DFT results

r2SCAN meta-GGA gives Bi2SnHg (#225) an atomic volume of 29 Å³/atom.
GGA-PBEsol predicts that SrCdF4 (Cmcm) has an atomic volume of 17 Å³/atom.